{"formula": "AlInZn3O6", "sg": "R3m, #160", "case": "-2% biaxial strain in the (0001) plane", "xc": "GGA-PBEsol", "lattice strain perpendicular to the (0001) planes [%]": 1.704}
{"formula": "Cd2SeTe", "sg": "R3m, #160", "case": "-1% biaxial strain in the (0001) plane", "xc": "GGA-PBE", "lattice strain perpendicular to the (0001) planes [%]": 0.797}
{"formula": "TiSi6C7", "sg": "R3m, #160", "case": "+0.75% biaxial strain in the (0001) plane", "xc": "GGA-PBEsol", "lattice strain perpendicular to the (0001) planes [%]": -0.222}
{"formula": "ZnSiN2", "sg": "R3m, #160", "case": "+1.2% biaxial strain in the (0001) plane", "xc": "GGA-PBEsol", "lattice strain perpendicular to the (0001) planes [%]": -0.616}
{"formula": "wurtzite GaN", "sg": "P63mc, #186", "case": "+1% biaxial strain in the (0001) plane", "xc": "GGA-PBEsol", "lattice strain perpendicular to the (0001) planes [%]": -0.475}
{"formula": "Sn3Si4Ge7", "sg": "R3m, #160", "case": "+0.8% biaxial strain in the (0001) plane", "xc": "GGA-PBE", "lattice strain perpendicular to the (0001) planes [%]": -0.296}
{"formula": "BiLiO3", "sg": "R-3c, #167", "case": "+1% biaxial strain in the (0001) plane", "xc": "GGA-PBE", "lattice strain perpendicular to the (0001) planes [%]": -0.878}
{"formula": "AlLiS2", "sg": "P3m1, #156", "case": "+1.5% biaxial strain in the (0001) plane", "xc": "GGA-PBEsol", "lattice strain perpendicular to the (0001) planes [%]": -1.193}
{"formula": "Ga2InScO6", "sg": "R3, #146", "case": "+1.6% biaxial strain in the (0001) plane", "xc": "GGA-PBE", "lattice strain perpendicular to the (0001) planes [%]": -1.340}
{"formula": "MoWN2", "sg": "P-3m1, #164", "case": "-1% biaxial strain in the (0001) plane", "xc": "GGA-PBE", "lattice strain perpendicular to the (0001) planes [%]": 0.615}
{"formula": "Ti2HfSr3O9", "sg": "P-3m1, #164", "case": "-3% biaxial strain in the (0001) plane", "xc": "GGA-PBEsol", "lattice strain perpendicular to the (0001) planes [%]": 2.447}
{"formula": "Al3Ga2PSb4", "sg": "R3m, #160", "case": "+1% biaxial strain in the (0001) plane", "xc": "r²SCAN", "lattice strain perpendicular to the (0001) planes [%]": -0.461}
{"formula": "AgMg", "sg": "R-3m, #166", "case": "-3% biaxial strain in the (0001) plane", "xc": "LDA", "lattice strain perpendicular to the (0001) planes [%]": 1.873}
{"formula": "alpha-Li3N", "case": "+1% biaxial strain in the (0001) plane", "xc": "GGA-PBEsol", "lattice strain perpendicular to the (0001) planes [%]": -0.095}
{"formula": "Mo2N", "sg": "R-3m, #166", "case": "-2.25% biaxial strain in the (0001) plane", "xc": "GGA-PBE", "lattice strain perpendicular to the (0001) planes [%]": 1.940}
{"formula": "1T-TiS2", "sg": "P-3m1, #164", "case": "-1% biaxial strain in the (0001) plane", "xc": "r2SCAN+rVV10", "lattice strain perpendicular to the (0001) planes [%]": 0.482}